Simulation summary

Task: estimate the GGA-PBE result for Ga4AlP5 (I-4m2).
Answer: total (electronic + ionic) dielectric constant 12.3

Q: What does PET-MAD-S 1.6 (machine-learned potential) give for NbMoN$_{2}$ (#164)?
A: The frequency of the lowest Γ-point optical mode (negative values denote imaginary frequencies) is 162.8 cm^-1.

Task: estimate the GFN1-xTB (tight binding) result for zinc-blende indium monophosphide (+2% biaxial (001) strain at constant perpendicular cell length).
Answer: energy relative to the unstrained structure 9.235 meV/atom and average in-plane stress (tensile positive) 2.650 GPa

Task: estimate the r²SCAN result for Ru$_{9}$Rh (#187) (biaxially strained by -2.4% in the (0001) plane).
Answer: (0001) out-of-plane strain 1.345 %

Q: What does GGA-PBE give for Ca$_{3}$Cd (#225)?
A: The DOS near E$_{F}$ (about ±0.2 eV) is 0.976 states/eV per atom and the avg. Fermi velocity v$_{F}$ is 2.888 10⁵ m/s.

Task: estimate the GGA-PBE result for a 2D sheet of BiSbGa$_{2}$Te$_{6}$ (+3% in-plane biaxial strain) (remark: doubtful).
Answer: E$_{vac}$ − E$_{VBM}$ 5.11 eV

Task: estimate the RPBE result for MnIr$_{2}$NiAl$_{4}$ (#65) (at the lattice parameters of MnCo$_{2}$NiAl$_{4}$).
Answer: DOS near E$_{F}$ (about ±0.4 eV) 0.393 states/eV per atom, degree of spin polarisation around E$_{F}$ -31.43 % and highest spin magnetic moment among all atomic sites 1.028 μ_B

Q: What does SCAN give for Ag2PbO2 (C2/c) (remark: doubtful)?
A: The harmonic average of the effective mass of holes over crystal directions is 0.999 m0.

Q: What does SCAN give for TeSe2 (P43212)?
A: The average electron effective mass is 0.24 m0.

Q: What does MS2 give for rock-salt GeSe (Fm-3m) (+3% biaxial strain in the (001) plane, other dimensions held)?
A: The energy relative to the unstrained structure is 19.74 meV/atom and the average in-plane stress (tensile positive) is 4.708 GPa.

When unstrained ZrO2 (phase not stated) is measured, the static permittivity is 25.
Task: estimate the GGA-PBEsol result for rutile-type zirconium(IV) oxide (-2.25% biaxial (001) strain at constant perpendicular cell length).
Answer: total (electronic + ionic) dielectric constant 32.3

Task: estimate the LDA result for YScAl2O6 (P-3m1).
Answer: computed bandgap energy 4.03 eV

Task: estimate the PBE+D3(BJ) result for KAgBr$_{2}$ (#164) (pressure: 1 GPa).
Answer: computed bandgap energy 2.18 eV

Q: What does r²SCAN give for orthorhombic SrCaC2O6 (Pmc21) (+2.25% (001) biaxial strain) (remark: doubtful)?
A: The harmonic average of the effective mass of holes over crystal directions is 3.737 m0.

Task: estimate the MACE-MPA-0 (machine-learned potential) result for a 2D sheet of VSe$_{2}$ (vanadium(IV) selenide) (ε$_{xx}$ = +3%, other strain components zero, x ∥ shortest lattice vector).
Answer: energy relative to the unstrained structure 5.283 meV/atom and uniaxial stress (tension positive) 1.696 N/m

Task: estimate the GGA-PBEsol result for L12 Pt$_{3}$Sn.
Answer: DOS near E$_{F}$ (about ±0.2 eV) 0.301 states/eV per atom and avg. Fermi velocity v$_{F}$ 2.990 10⁵ m/s

Q: What does GGA-PBE give for Ta$_{3}$W$_{2}$Ru$_{5}$ (#10)?
A: The atomic volume is 15.6 Å³/atom.

Task: estimate the GGA-PBEsol result for PtNiSi$_{2}$ (#99).
Answer: DOS near E$_{F}$ (about ±0.2 eV) 0.241 states/eV per atom and avg. Fermi velocity v$_{F}$ 5.779 10⁵ m/s

Q: What does HSE give for O3-sodium cobalt oxide (#166)?
A: The computed bandgap energy is 4.04 eV.

Q: What does RPBE give for ordered AlSb$_{0.5}$As$_{0.5}$ (#115)?
A: The K$_{0}$ is 54 GPa.

Task: estimate the PBE+D3(BJ) result for InAlSb2 (P-4m2) (+1% uniaxial strain along [100]).
Answer: atomic volume 32.3 Å³/atom

Task: estimate the GGA-PBEsol result for AgCu$_{2}$Al (#44) (-2.4% uniaxial strain parallel to [001]) (remark: doubtful).
Answer: energy relative to the unstrained structure 1.858 meV/atom

Q: What does GGA-PBE give for ordered Mg$_{0.6}$Zn$_{0.4}$O (#166) (+1.5% uniaxial strain parallel to [0001])?
A: The average strain perpendicular to the loading direction is -0.304 %.

Task: estimate the PET-OMAD-S (machine-learned potential) result for Ag$_{5}$InSn$_{2}$ (#25).
Answer: formation energy from the elements -0.01 eV atom⁻¹

Q: What does SevenNet-0 (machine-learned potential) give for Hg$_{2}$SbI (#156)?
A: The frequency of the lowest Γ-point optical mode (negative values denote imaginary frequencies) is 20.22 cm^-1.

Task: estimate the GGA-PBEsol result for TiZr2NbSi4 (Pmmm) (+1.2% biaxial strain in the (001) plane).
Answer: DOS near E$_{F}$ (about ±0.2 eV) 0.523 states/eV per atom, energy relative to the unstrained structure 2.090 meV/atom and average in-plane stress (tensile positive) 1.825 GPa

Task: estimate the GGA-PBE result for HfTiRu$_{2}$O$_{8}$ (#10).
Answer: formation energy from the elements -2.04 eV atom⁻¹

Task: estimate the PBE+D3(BJ) result for ordered SnS$_{0.75}$Se$_{1.25}$ (#8) (biaxially strained by +1% in the (100) plane).
Answer: energy relative to the unstrained structure 1.811 meV/atom and average in-plane stress (tensile positive) 1.163 GPa

Task: estimate the PET-MAD-S 1.6 (machine-learned potential) result for TiRe$_{3}$S$_{4}$Te$_{4}$ (#160) (remark: without LO-TO splitting).
Answer: highest Γ-point phonon frequency 407 cm^-1

Task: estimate the GGA-PBEsol result for Nb2TaRe (P2/m).
Answer: average of the 8 shortest interatomic distances from the Ta site 2.792 Å

Task: estimate the SevenNet-0 (machine-learned potential) result for Sr2HfNbO6 (P4/mmm).
Answer: Hill-averaged shear modulus G$_{H}$ 71.95 GPa, aggregate Young's modulus Y (VRH) 187.8 GPa, c$_{11}$ 303.4 GPa, c$_{12}$ 85.71 GPa, c$_{13}$ 91.09 GPa and c$_{33}$ 305.0 GPa

Task: estimate the WC result for Mg2HfSiP4 (I-4) (at 10 GPa).
Answer: DOS near E$_{F}$ (about ±0.2 eV) 0.413 states/eV per atom